Relaxed structures from a DFT study of an N vacancy near the interface of SiO2 on the polar faces of Al0.25Ga0.75N

They can include metastable forms and reference structures, such as a clean host or a free molecule. Learned potentials proposed many of the starting structures, and made any amorphous part.

A reaction's end (Al20Ga59H8N74O73Si33, charge +1), relaxed in r2SCAN:
267
Lattice="11.4786 0 0 -0.4415 11.4701 0 0.8757 -0.6175 24.9292" pbc="T T T"
H 5.165 7.148 0.206
N 2.36 8.813 0.431
N 8.39 7.208 0.465
N 4.615 11.168 0.636
N 9.38 4.171 0.657
N 6.248 4.803 0.706
N 3.206 5.664 0.654
N 0.132 6.443 0.668
N 1.87 0.41 0.847
N 7.242 1.887 0.85
N 0.989 3.376 0.825
N 10.758 9.559 0.817
N 7.822 10.377 0.826
N 10.373 1.138 0.901
N 4.11 2.709 0.938
Ga 8.004 5.405 1.243
Ga 10.28 7.712 1.218
H 5.68 8.643 1.194
Ga 4.087 9.431 1.22
Ga 3.705 0.886 1.343
Ga 11.128 4.699 1.327
Al 4.925 5.901 1.338
Ga 1.898 7.024 1.252
Al 1.061 10.055 1.26
Ga 6.811 0.097 1.383
Al 0.58 1.645 1.449
Ga 9.02 2.4 1.393
Ga 2.72 3.935 1.423
Ga 7.325 8.62 1.399
Al 9.513 10.876 1.435
Ga 5.909 3.102 1.5
N 8.031 5.455 3.224
N 5.001 6.219 3.193
N 1.968 7.014 3.229
N 10.274 7.722 3.191
N 4.103 9.235 3.21
N 1.104 9.983 3.177
N 6.786 0.089 3.316
N 3.718 0.863 3.297
N 0.627 1.646 3.309
N 8.976 2.408 3.335
N 2.801 4.001 3.345
N 11.165 4.692 3.268
N 7.201 8.496 3.31
N 9.455 10.802 3.303
N 5.905 3.201 3.401
Al 5.433 7.996 3.84
Ga 1.942 0.327 3.886
Ga 10.328 1.131 3.936
Ga 1.021 3.436 3.949
Ga 9.39 4.211 3.922
Al 6.325 4.973 3.908
Al 3.248 5.754 3.896
Ga 0.161 6.481 3.869
Ga 8.534 7.212 3.916
Al 2.378 8.762 3.874
Ga 10.788 9.503 3.862
Ga 4.577 11.034 3.931
Ga 7.218 1.88 3.98
Ga 4.116 2.66 3.958
Ga 7.683 10.295 3.958
N 1.939 0.342 5.822
N 6.325 4.981 5.797
N 3.239 5.763 5.79
N 0.191 6.455 5.836
N 5.418 8.025 5.753
N 2.408 8.742 5.795
N 10.781 9.514 5.804
N 10.323 1.117 5.863
N 7.195 1.846 5.905
N 4.115 2.656 5.885
N 0.996 3.449 5.872
N 9.444 4.218 5.863
N 8.535 7.244 5.855
N 7.632 10.318 5.894
N 4.604 11.012 5.884
Al 1.932 6.988 6.418
Al 4.146 9.255 6.448
Al 6.769 0.095 6.499
Ga 3.7 0.844 6.486
Ga 0.621 1.627 6.482
Ga 8.987 2.402 6.466
Ga 5.9 3.195 6.494
Ga 2.782 3.967 6.46
Al 11.185 4.702 6.456
Ga 8.082 5.463 6.522
Ga 5.014 6.252 6.504
Ga 10.314 7.747 6.47
Ga 7.18 8.506 6.498
Ga 1.062 10.033 6.463
Ga 9.446 10.785 6.464
N 11.19 4.674 8.336
N 1.937 6.964 8.313
N 6.766 0.112 8.387
N 3.679 0.89 8.434
N 0.659 1.581 8.418
N 8.985 2.388 8.379
N 5.872 3.233 8.441
N 2.817 3.926 8.389
N 10.289 7.776 8.41
N 4.186 9.233 8.36
N 1.077 10.097 8.422
N 9.452 10.771 8.392
N 8.041 5.445 8.468
N 5.066 6.25 8.492
N 7.14 8.483 8.458
Al 4.122 2.681 8.947
Ga 2.389 8.759 8.925
Ga 10.319 1.106 8.986
Ga 7.215 1.914 9.033
Ga 1.038 3.397 9.043
Ga 9.425 4.169 9.027
Ga 3.279 5.691 9.039
Ga 0.13 6.467 8.951
Ga 7.669 10.285 9.007
Ga 4.566 11.045 9.035
Al 1.966 0.372 9.059
Al 6.327 4.955 9.14
Ga 8.525 7.243 9.107
Ga 10.791 9.541 9.091
Al 5.429 8.012 9.154
N 4.094 2.732 10.781
N 10.311 1.122 10.886
N 9.443 4.106 10.934
N 0.165 6.492 10.871
N 2.371 8.688 10.858
N 7.705 10.292 10.921
N 2.003 0.393 11.005
N 7.263 1.919 10.98
N 1.002 3.313 10.984
N 3.211 5.726 11.021
N 8.547 7.244 11.044
N 4.54 11.026 11.021
N 6.324 4.935 11.097
N 5.352 8.081 11.144
N 10.84 9.582 11.085
Al 1.884 6.957 11.21
Ga 6.803 0.114 11.523
Ga 3.815 1.008 11.524
Ga 11.207 4.675 11.528
Al 0.562 1.544 11.569
Al 9.03 2.372 11.566
Ga 5.827 3.085 11.585
Ga 1.192 10.056 11.595
Ga 9.444 10.834 11.552
Ga 2.757 3.895 11.66
Ga 8.17 5.41 11.668
Ga 7.229 8.54 11.685
Al 3.952 9.338 11.662
Ga 4.984 6.216 11.805
Ga 10.34 7.743 11.75
O 5.068 1.965 13.032
O 2.662 9.758 13.109
O 11.729 0.961 13.187
H 2.808 3.785 13.178
O 6.96 -0.069 13.292
O 9.318 2.132 13.257
O 11.402 5.138 13.266
H 10.547 7.853 13.264
O 8.705 5.256 13.381
O 7.549 8.908 13.451
O 4.995 6.022 13.629
O 9.107 11.033 13.728
Si 10.309 1.083 13.964
Si 7.523 10.403 14.034
Si 10.095 5.233 14.193
Si 5.207 2.262 14.644
O 3.269 7.686 14.585
Si 3.01 9.271 14.675
O 6.387 3.403 14.761
O 4.413 10.024 14.878
Si 4.14 6.354 14.956
O 3.737 2.71 15.153
O 10.159 3.995 15.225
O 10.109 6.547 15.178
O 3.002 5.226 15.253
O 10.63 1.451 15.504
O 5.615 1.001 15.557
O 6.944 10.467 15.555
O 1.157 3.23 15.686
Si 2.691 3.741 15.827
O 1.914 9.532 15.836
Si 5.392 10.898 15.826
O 7.756 5.589 15.89
Si 11.071 2.948 16.016
Si 7.121 4.074 16.055
O 5.04 6.601 16.325
Si 8.954 6.665 16.285
O 8.645 8.264 16.519
O 10.937 9.645 16.648
O 8.13 3.009 16.738
O 5.915 4.279 17.126
Si 0.981 9.373 17.17
Si 9.484 9.389 17.347
O 4.908 10.523 17.315
O 2.967 3.772 17.401
O 10.621 3.06 17.582
Si 5.583 5.775 17.649
O 8.624 10.742 17.626
O 9.467 6.179 17.747
O 1.08 7.91 17.916
Si 9.063 2.967 18.074
O 1.449 10.505 18.257
O 6.912 6.284 18.487
O 4.383 5.645 18.717
Si 3.138 4.602 18.752
Si 8.472 0.038 18.95
O 8.871 1.589 18.876
Si 8.421 5.779 18.918
O 9.89 8.911 18.85
Si 4.934 11 18.853
O 4.478 0.877 19.025
O 1.83 5.522 19.009
O 8.57 4.167 19.067
O 6.895 -0.079 19.161
Si 1.381 7.051 19.283
Si 1.694 -0.378 19.768
O 3.435 3.424 19.814
O 4.447 9.727 19.759
O 2.117 1.173 19.951
Si 3.609 1.833 20.022
O 2.596 7.812 20.034
Si 9.958 9.848 20.181
O 11.198 10.874 20.197
O 8.892 6.498 20.289
O 11.574 6.882 20.284
O 8.656 10.785 20.265
Si 3.277 9.115 20.7
O 2.158 10.274 20.835
Si 10.177 7.133 21.045
O 10.037 8.724 21.323
O 4.414 1.806 21.425
O 5.743 -0.414 22.125
O 3.704 8.667 22.223
Si 5.254 1.056 22.55
O 10.079 6.498 22.578
O 11.418 4.293 23.228
O 7.364 6.265 23.205
O 4.535 6.434 23.248
O 1.624 7.266 23.221
O 6.478 1.814 23.31
O 5.329 4.06 23.294
O 8.736 4.075 23.345
O 2.656 4.527 23.315
O 10.177 1.903 23.377
O 1.543 0.841 23.455
Si 2.745 8.358 23.516
O 8.608 8.362 23.524
O 7.707 10.868 23.537
Ga 1.163 5.542 23.641
Si 8.892 6.791 23.635
Ga 5.977 10.342 23.622
O 10.317 10.348 23.57
O 4.117 0.655 23.707
Ga 7.022 3.562 23.694
Si 5.987 6.975 23.661
O 2.032 9.828 23.678
Ga 11.28 0.587 23.849
Si 10.176 3.456 23.766
Si 4.107 4.926 23.777
O 5.915 8.524 23.841
Si 2.716 -0.073 24.011
Si 8.852 9.87 23.977
H 1.906 2.757 24.729
H 11.574 9.038 24.726
H 8.073 1.218 24.755
H 5.05 2.107 24.851

A reaction's end (Al20Ga59H8N74O73Si33, charge +1), relaxed in r2SCAN:
267
Lattice="11.4786 0 0 -0.4415 11.4701 0 0.8757 -0.6175 24.9292" pbc="T T T"
H 5.165 7.149 0.204
N 2.358 8.815 0.431
N 8.387 7.209 0.465
N 4.614 11.169 0.636
N 9.378 4.172 0.657
N 6.246 4.803 0.707
N 3.204 5.666 0.653
N 0.13 6.445 0.669
N 1.869 0.411 0.847
N 7.24 1.888 0.85
N 0.987 3.377 0.825
N 10.757 9.56 0.818
N 7.821 10.377 0.826
N 10.371 1.139 0.902
N 4.108 2.711 0.938
Ga 8.003 5.406 1.243
Ga 10.279 7.714 1.218
H 5.676 8.644 1.193
Ga 4.085 9.432 1.223
Ga 3.704 0.887 1.343
Ga 11.127 4.7 1.327
Al 4.924 5.902 1.337
Ga 1.896 7.025 1.253
Al 1.059 10.057 1.261
Ga 6.81 0.098 1.383
Al 0.579 1.646 1.45
Ga 9.018 2.401 1.393
Ga 2.718 3.937 1.423
Ga 7.323 8.621 1.399
Al 9.511 10.877 1.435
Ga 5.907 3.102 1.5
N 8.03 5.456 3.224
N 5 6.22 3.193
N 1.967 7.016 3.23
N 10.272 7.723 3.191
N 4.101 9.236 3.211
N 1.103 9.985 3.178
N 6.784 0.089 3.316
N 3.717 0.864 3.296
N 0.626 1.647 3.309
N 8.974 2.409 3.335
N 2.799 4.002 3.345
N 11.164 4.693 3.268
N 7.199 8.496 3.31
N 9.453 10.803 3.303
N 5.904 3.201 3.401
Al 5.432 7.996 3.841
Ga 1.94 0.328 3.886
Ga 10.327 1.132 3.936
Ga 1.02 3.437 3.949
Ga 9.389 4.212 3.922
Al 6.324 4.974 3.908
Al 3.247 5.755 3.897
Ga 0.16 6.482 3.87
Ga 8.533 7.213 3.916
Al 2.376 8.763 3.875
Ga 10.786 9.504 3.862
Ga 4.575 11.035 3.932
Ga 7.217 1.881 3.98
Ga 4.114 2.661 3.958
Ga 7.682 10.296 3.958
N 1.937 0.343 5.822
N 6.323 4.982 5.797
N 3.238 5.764 5.79
N 0.189 6.456 5.836
N 5.416 8.026 5.753
N 2.406 8.743 5.795
N 10.78 9.515 5.804
N 10.322 1.118 5.863
N 7.194 1.847 5.905
N 4.114 2.657 5.885
N 0.995 3.45 5.873
N 9.443 4.219 5.863
N 8.533 7.245 5.855
N 7.631 10.319 5.894
N 4.602 11.013 5.885
Al 1.931 6.989 6.418
Al 4.144 9.256 6.448
Al 6.768 0.096 6.499
Ga 3.699 0.845 6.487
Ga 0.619 1.628 6.482
Ga 8.986 2.403 6.466
Ga 5.899 3.196 6.494
Ga 2.781 3.968 6.46
Al 11.184 4.703 6.456
Ga 8.081 5.464 6.522
Ga 5.013 6.253 6.504
Ga 10.313 7.748 6.47
Ga 7.178 8.507 6.498
Ga 1.061 10.034 6.463
Ga 9.444 10.786 6.464
N 11.189 4.675 8.336
N 1.936 6.965 8.313
N 6.765 0.113 8.387
N 3.678 0.891 8.434
N 0.657 1.582 8.419
N 8.984 2.389 8.379
N 5.87 3.234 8.441
N 2.816 3.926 8.389
N 10.288 7.777 8.41
N 4.185 9.234 8.36
N 1.076 10.098 8.422
N 9.451 10.771 8.392
N 8.04 5.446 8.468
N 5.065 6.25 8.492
N 7.139 8.484 8.458
Al 4.121 2.682 8.947
Ga 2.387 8.76 8.925
Ga 10.317 1.107 8.987
Ga 7.214 1.915 9.034
Ga 1.037 3.397 9.043
Ga 9.424 4.17 9.027
Ga 3.277 5.692 9.039
Ga 0.129 6.468 8.951
Ga 7.667 10.286 9.007
Ga 4.565 11.046 9.035
Al 1.965 0.373 9.059
Al 6.325 4.955 9.14
Ga 8.523 7.244 9.107
Ga 10.789 9.542 9.091
Al 5.428 8.012 9.155
N 4.094 2.733 10.781
N 10.31 1.123 10.887
N 9.442 4.107 10.934
N 0.164 6.492 10.871
N 2.37 8.688 10.858
N 7.704 10.293 10.921
N 2.002 0.394 11.005
N 7.262 1.92 10.981
N 1.002 3.314 10.984
N 3.21 5.726 11.021
N 8.546 7.245 11.045
N 4.539 11.027 11.021
N 6.324 4.935 11.097
N 5.351 8.081 11.145
N 10.839 9.582 11.085
Al 1.883 6.957 11.21
Ga 6.803 0.114 11.524
Ga 3.815 1.009 11.524
Ga 11.207 4.675 11.527
Al 0.561 1.545 11.569
Al 9.029 2.373 11.566
Ga 5.826 3.086 11.586
Ga 1.191 10.056 11.594
Ga 9.443 10.835 11.552
Ga 2.757 3.895 11.661
Ga 8.17 5.411 11.668
Ga 7.228 8.541 11.685
Al 3.952 9.339 11.663
Ga 4.984 6.217 11.805
Ga 10.339 7.743 11.75
O 5.069 1.968 13.033
O 2.666 9.757 13.11
O 11.729 0.963 13.188
H 2.807 3.786 13.18
O 6.96 -0.069 13.293
O 9.317 2.133 13.258
O 11.403 5.139 13.265
H 10.546 7.853 13.264
O 8.706 5.256 13.382
O 7.55 8.909 13.451
O 4.995 6.023 13.629
O 9.108 11.035 13.727
Si 10.309 1.085 13.965
Si 7.524 10.403 14.034
Si 10.097 5.234 14.193
Si 5.21 2.264 14.646
O 3.271 7.687 14.59
Si 3.012 9.272 14.676
O 6.389 3.404 14.763
O 4.415 10.025 14.881
Si 4.142 6.354 14.958
O 3.74 2.71 15.155
O 10.162 3.997 15.225
O 10.11 6.548 15.178
O 3.004 5.225 15.255
O 10.63 1.452 15.504
O 5.618 1.002 15.558
O 6.947 10.468 15.555
O 1.16 3.23 15.687
Si 2.693 3.741 15.829
O 1.915 9.535 15.836
Si 5.395 10.899 15.828
O 7.759 5.589 15.891
Si 11.073 2.949 16.017
Si 7.124 4.074 16.057
O 5.043 6.6 16.326
Si 8.956 6.666 16.286
O 8.647 8.265 16.52
O 8.133 3.009 16.739
O 10.938 9.648 16.65
O 5.919 4.279 17.13
Si 0.983 9.376 17.17
Si 9.485 9.39 17.348
O 4.913 10.525 17.318
O 2.97 3.773 17.402
O 10.624 3.06 17.583
O 8.624 10.743 17.629
Si 5.587 5.775 17.651
O 9.471 6.18 17.747
O 1.082 7.913 17.917
Si 9.067 2.968 18.076
O 1.452 10.509 18.256
O 6.915 6.285 18.488
O 4.386 5.646 18.719
Si 3.141 4.603 18.753
Si 5.378 -0.468 18.856
O 8.874 1.59 18.878
Si 8.425 5.78 18.919
O 9.89 8.912 18.852
Si 8.473 0.039 18.953
O 4.48 0.879 19.026
O 1.833 5.525 19.008
O 8.573 4.168 19.068
O 6.897 -0.075 19.165
Si 1.384 7.053 19.284
Si 1.695 -0.376 19.768
O 3.436 3.426 19.817
O 4.448 9.73 19.762
O 2.118 1.175 19.951
Si 3.61 1.835 20.023
O 2.599 7.814 20.035
Si 9.96 9.849 20.183
O 11.2 10.876 20.196
O 8.895 6.499 20.289
O 11.576 6.882 20.285
O 8.658 10.786 20.268
Si 3.278 9.117 20.701
O 2.159 10.276 20.835
Si 10.18 7.134 21.046
O 10.042 8.725 21.325
O 4.415 1.807 21.426
O 5.744 -0.414 22.125
O 3.703 8.671 22.226
Si 5.254 1.057 22.551
O 10.08 6.499 22.579
O 11.418 4.293 23.228
O 7.364 6.265 23.203
O 4.536 6.434 23.244
O 1.623 7.267 23.221
O 6.478 1.814 23.311
O 5.326 4.057 23.297
O 8.735 4.076 23.345
O 2.655 4.529 23.314
O 10.177 1.904 23.377
O 1.542 0.844 23.456
Si 2.742 8.36 23.517
O 8.609 8.362 23.523
O 7.706 10.868 23.537
Ga 1.162 5.543 23.641
Si 8.892 6.791 23.635
Ga 5.976 10.342 23.622
O 10.317 10.349 23.573
O 4.116 0.653 23.706
Ga 7.021 3.562 23.695
Si 5.988 6.975 23.659
O 2.027 9.829 23.679
Ga 11.279 0.588 23.849
Si 10.175 3.457 23.766
Si 4.106 4.927 23.777
O 5.918 8.523 23.838
Si 2.714 -0.072 24.011
Si 8.851 9.87 23.977
H 1.904 2.758 24.729
H 11.574 9.041 24.727
H 8.071 1.218 24.755
H 5.047 2.111 24.851

A reaction's end (Al20Ga59H8N74O73Si33, charge +1), relaxed in r2SCAN under constraints:
267
Lattice="11.4786 0 0 -0.4415 11.4701 0 0.8757 -0.6175 24.9292" pbc="T T T"
H 4.896 7.39 0.449
N 2.383 8.815 0.418
N 8.453 7.239 0.494
N 4.651 11.183 0.623
N 9.39 4.193 0.651
N 6.253 4.832 0.703
N 3.203 5.628 0.656
N 0.158 6.45 0.669
N 1.9 0.42 0.842
N 7.267 1.912 0.839
N 0.997 3.38 0.818
H 5.872 8.893 0.805
N 10.796 9.575 0.815
N 7.894 10.44 0.819
N 10.405 1.161 0.889
N 4.135 2.713 0.936
Ga 8.018 5.431 1.244
Ga 1.921 7.021 1.246
Ga 10.315 7.728 1.22
Ga 4.138 9.413 1.165
Ga 3.738 0.885 1.337
Ga 11.143 4.709 1.322
Al 1.099 10.063 1.25
Ga 6.85 0.115 1.368
Al 0.607 1.652 1.445
Ga 9.047 2.416 1.383
Ga 2.724 3.913 1.425
Al 4.894 5.842 1.378
Ga 7.369 8.675 1.374
Al 9.565 10.903 1.437
Ga 5.934 3.113 1.492
N 8.049 5.459 3.223
N 5.013 6.201 3.21
N 1.993 7.009 3.223
N 10.301 7.729 3.191
N 4.151 9.213 3.152
N 1.139 9.984 3.168
N 6.816 0.093 3.301
N 3.746 0.857 3.289
N 0.653 1.646 3.305
N 9.001 2.413 3.327
N 2.82 3.993 3.345
N 11.186 4.695 3.263
N 7.213 8.501 3.277
N 9.489 10.806 3.302
N 5.928 3.2 3.394
Al 5.461 7.984 3.827
Al 2.414 8.757 3.85
Ga 1.969 0.326 3.879
Ga 10.353 1.137 3.934
Ga 1.038 3.436 3.948
Ga 9.411 4.215 3.917
Al 6.349 4.968 3.913
Al 3.261 5.745 3.905
Ga 0.183 6.484 3.865
Ga 8.554 7.221 3.899
Ga 10.821 9.507 3.858
Ga 7.71 10.297 3.944
Ga 4.61 11.024 3.905
Ga 7.244 1.881 3.971
Ga 4.14 2.655 3.954
N 5.44 8.022 5.739
N 1.961 0.342 5.814
N 6.346 4.979 5.797
N 3.256 5.759 5.792
N 0.211 6.455 5.831
N 8.554 7.247 5.841
N 2.437 8.741 5.775
N 10.807 9.515 5.8
N 10.344 1.119 5.859
N 7.216 1.845 5.896
N 4.137 2.654 5.88
N 1.014 3.448 5.87
N 9.464 4.22 5.858
N 7.655 10.317 5.88
N 4.627 11.006 5.863
Al 1.952 6.99 6.41
Al 4.17 9.252 6.437
Al 6.791 0.093 6.485
Ga 3.723 0.839 6.475
Ga 0.642 1.625 6.478
Ga 9.007 2.404 6.461
Ga 5.921 3.192 6.49
Ga 2.8 3.962 6.457
Al 11.205 4.703 6.452
Ga 8.103 5.466 6.516
Ga 5.033 6.251 6.497
Ga 10.334 7.749 6.461
Ga 7.201 8.507 6.488
Ga 1.088 10.031 6.453
Ga 9.468 10.785 6.456
N 11.207 4.674 8.331
N 1.954 6.967 8.305
N 4.204 9.233 8.348
N 6.783 0.111 8.374
N 3.697 0.888 8.422
N 0.676 1.58 8.414
N 9.002 2.388 8.373
N 5.889 3.232 8.435
N 2.833 3.924 8.384
N 10.306 7.776 8.402
N 7.157 8.483 8.448
N 1.097 10.096 8.413
N 9.47 10.77 8.384
N 8.058 5.447 8.46
N 5.083 6.25 8.483
Al 4.139 2.679 8.938
Ga 0.147 6.468 8.945
Ga 2.407 8.76 8.919
Ga 10.335 1.106 8.979
Ga 7.231 1.913 9.025
Ga 1.053 3.396 9.04
Ga 9.441 4.17 9.021
Ga 3.294 5.691 9.029
Ga 7.686 10.285 8.998
Ga 4.583 11.044 9.027
Al 1.984 0.371 9.054
Al 6.343 4.954 9.131
Ga 8.542 7.244 9.1
Al 5.446 8.011 9.145
Ga 10.81 9.541 9.083
N 4.107 2.731 10.771
N 10.323 1.122 10.879
N 9.455 4.106 10.927
N 0.18 6.492 10.867
N 2.386 8.688 10.85
N 7.719 10.292 10.912
N 2.016 0.394 10.999
N 7.274 1.918 10.972
N 1.014 3.313 10.981
N 3.224 5.725 11.01
N 8.561 7.245 11.037
N 4.552 11.025 11.011
N 6.336 4.934 11.088
N 5.366 8.08 11.134
N 10.856 9.582 11.078
Al 1.899 6.958 11.203
Ga 6.816 0.112 11.514
Ga 3.829 1.009 11.523
Ga 11.219 4.675 11.524
Ga 9.458 10.833 11.544
Al 0.574 1.542 11.566
Al 9.041 2.371 11.557
Ga 5.837 3.084 11.575
Ga 2.771 3.895 11.65
Ga 1.207 10.056 11.595
Ga 8.181 5.41 11.657
Ga 10.354 7.743 11.744
Ga 7.242 8.539 11.677
Al 3.966 9.338 11.652
Ga 4.995 6.216 11.795
O 5.065 1.96 13.021
O 2.654 9.765 13.1
O 11.732 0.954 13.182
O 9.323 2.128 13.248
H 2.823 3.789 13.168
O 6.96 -0.072 13.283
O 11.398 5.141 13.263
H 10.555 7.854 13.258
O 8.7 5.255 13.373
O 7.551 8.905 13.444
O 4.993 6.023 13.619
O 9.107 11.03 13.724
Si 10.311 1.078 13.958
Si 7.522 10.4 14.028
Si 10.089 5.233 14.188
Si 5.197 2.26 14.634
O 3.257 7.684 14.561
O 6.374 3.403 14.749
Si 2.997 9.268 14.665
Si 4.129 6.354 14.94
O 4.401 10.02 14.869
O 3.726 2.705 15.141
O 10.148 3.993 15.216
O 2.992 5.222 15.231
O 10.098 6.546 15.175
O 5.607 0.998 15.544
O 10.625 1.448 15.498
O 6.932 10.462 15.546
O 1.145 3.229 15.672
Si 2.679 3.741 15.811
O 1.9 9.519 15.828
Si 5.381 10.895 15.817
O 7.741 5.591 15.878
Si 11.06 2.947 16.009
Si 7.105 4.077 16.044
O 5.02 6.604 16.314
Si 8.938 6.666 16.277
O 8.629 8.265 16.508
O 10.919 9.648 16.637
O 8.114 3.012 16.727
O 5.895 4.281 17.111
Si 0.961 9.367 17.16
Si 9.467 9.39 17.337
O 4.89 10.526 17.304
O 2.95 3.778 17.384
O 10.607 3.061 17.573
Si 5.559 5.775 17.638
O 8.609 10.744 17.615
O 9.445 6.181 17.742
O 1.04 7.903 17.906
Si 9.047 2.969 18.064
O 1.434 10.498 18.246
O 6.887 6.283 18.475
Si 3.111 4.604 18.739
O 4.356 5.647 18.704
O 9.869 8.911 18.841
Si 4.917 10.998 18.845
Si 8.455 0.039 18.938
O 8.854 1.591 18.864
Si 8.395 5.778 18.908
O 4.464 0.876 19.025
O 1.798 5.518 18.998
O 6.878 -0.079 19.146
O 8.55 4.167 19.057
Si 1.341 7.044 19.276
O 4.427 9.721 19.742
Si 1.678 -0.384 19.758
O 3.406 3.424 19.798
O 2.099 1.168 19.942
Si 3.588 1.836 20.015
O 2.562 7.809 20.012
Si 9.937 9.847 20.173
O 11.183 10.867 20.186
O 8.854 6.495 20.284
O 11.537 6.873 20.284
O 8.64 10.789 20.254
Si 3.256 9.104 20.678
O 2.144 10.27 20.824
Si 10.136 7.131 21.045
O 10.005 8.723 21.316
O 4.392 1.827 21.42
O 5.766 -0.371 22.095
O 3.687 8.645 22.191
Si 5.259 1.089 22.531
O 10.016 6.504 22.58
O 11.416 4.329 23.219
O 1.608 7.287 23.226
O 6.485 1.837 23.3
O 5.328 4.068 23.263
O 8.736 4.085 23.338
O 2.669 4.554 23.294
O 4.555 6.46 23.344
O 1.576 0.858 23.448
O 10.206 1.927 23.373
O 8.192 -0.557 23.531
O 7.329 6.292 23.482
Si 2.754 8.36 23.502
O 8.612 8.397 23.545
O 10.355 10.371 23.531
Ga 1.177 5.557 23.639
Ga 6.014 10.418 23.601
O 4.145 0.666 23.703
Ga 7.02 3.591 23.685
Si 8.897 6.83 23.696
O 5.874 8.606 23.729
O 2.064 9.84 23.674
Ga 11.311 0.608 23.835
Si 10.182 3.479 23.758
Si 4.119 4.931 23.78
Si 5.959 7.064 23.841
Si 2.743 -0.062 24.005
Si 8.894 9.911 23.972
H 8.102 1.244 24.744
H 1.919 2.757 24.722
H 11.609 9.052 24.723
H 5.071 2.11 24.849
